Calculated properties

The (10-10) surface of CoPdSi (P-62m) was studied in r2SCAN, where its surface energy equals 1.81 J/m2.
Within r2SCAN, the (110) surface of Na2Mg3Pb2 (P42/mcm) is found to have a surface energy of 0.49 J/m2.
The (0001) surface plane of CdFr2MgNd2Po6 (P3m1) (different surface termination) was studied in r²SCAN+rVV10 (remark: may be polar), where its surface energy equals 0.79 J/m2.
The (001) surface plane of CsFMoO3 (I-42m) was studied in r²SCAN+rVV10, where its surface energy equals 0.38 J/m2.
Within r²SCAN+U, the (110) surface plane of F7Mn2Mo (Cc) (remark: may be polar) is found to have a surface energy of 0.57 J/m2.
The (111) surface plane of FeMn2NTi3 (F-43m) was studied in r2SCAN, where its surface energy equals 1.99 J/m2.
Within r2SCAN, the (111) surface plane of A15 GaNb3 (Pm-3n) is found to have a surface energy of 2.05 J/m2.
The (114) surface plane of As4BeCdSn2 (I-42m) was studied in r²SCAN+rVV10 (remark: may be polar), where its surface energy equals 0.86 J/m2.
The (11-2) surface plane of Ba8Mn8O21 (C2) was studied in r2SCAN (remark: may be polar), where its surface energy equals 1.05 J/m2.
Within r2SCAN, the (103) surface plane of AlCuMn2 (P4/mmm) is found to have a surface energy of 1.67 J/m2.
The (201) surface plane of B2Fe3LiNi2O10 (Pbam) was studied in r²SCAN+U (remark: may be polar), where its surface energy equals 0.97 J/m2.
Within r2SCAN, the (211) surface plane of B2 AuZn is found to have a surface energy of 0.93 J/m2.
The (101) surface plane of HfZn3 (Imma) was studied in r2SCAN, where its surface energy equals 1.59 J/m2.
Within r2SCAN, the (511) surface plane of FeNi2 (Cmmm) is found to have a surface energy of 2.52 J/m2.
The (110) surface plane of Pd2TiZn (Fm-3m) was studied in PBEsol, where its surface energy equals 1.68 J/m2.
Within r2SCAN, the (110) surface plane of Co2MnSi (Cmcm) is found to have a surface energy of 2.36 J/m2.
Within r2SCAN, the (100) surface of Fe4Rh3Ir9 (P-42m) is found to have a surface energy of 2.67 J/m2.
The (11-2) surface plane of BeO6Sc2Si (P2_1/c) was studied in r2SCAN (remark: perhaps lowered by a distortion), where its surface energy equals 0.86 J/m2.
The (100) surface plane of LiNi(SO4)F (lithium nickel fluorosulfate) (P-1) was studied in r²SCAN+U, where its surface energy equals 0.59 J/m2.
The (01-12) surface plane of KNbSe2 (R3m) was studied in r²SCAN+rVV10 (remark: perhaps lowered by a distortion), where its surface energy equals 0.53 J/m2.
The (0001) surface of MnGeTe3 (R-3) was studied in r2SCAN, where its surface energy equals 0.05 J/m2.
The (120) surface plane of As2Au2NaY (Pnnm) was studied in r²SCAN+rVV10, where its surface energy equals 0.88 J/m2.
Within r2SCAN, the (011) surface plane of HfKTe4TiTl (P2/m) is found to have a surface energy of 0.31 J/m2.
The (121) surface plane of LiO3 (lithium ozonide) (Imm2) was studied in r2SCAN (remark: may be polar), where its surface energy equals 0.32 J/m2.